Computed values

We ran r2SCAN with hybrid band edges on the amorphous AlBN2–GaN interface (remark: a learned potential made the glass; this method failed a lab check: barrier for electrons) and found that its electron barrier is 1.97 eV.

When fcc Ni(110) on cubic CdS(110) is calculated with r2SCAN+rVV10 with HSE06 band edges (remark: this method failed a lab check: a barrier's change between two metals on one substrate), the electron barrier is -0.0564 eV and the hole barrier is 2.17 eV. Measurements on Ni on CdS find a Schottky barrier for electrons of 0.45 eV (300 K).

When the LaSi2/Ge(100) metal-semiconductor junction is calculated with r2SCAN with HSE06 band edges, the electron barrier is 0.380 eV and the hole barrier is 0.273 eV.

We ran r2SCAN+rVV10 with HSE06 band edges on cubic ScAs(100) on tetragonal BaO2(001) (remark: this method failed a lab check: a barrier's change between two metals on one substrate) and found that its electron barrier is 0.410 eV and its hole barrier is 3.45 eV.